First-principles data

Within PET-OMat-S (machine-learned potential), CaEu<sub>2</sub>Al<sub>6</sub>Ge<sub>6</sub> (space group P-31m) (remark: without LO-TO splitting) is found to have a highest phonon wavenumber at q = 0 (without LO–TO splitting) of 286 cm⁻¹.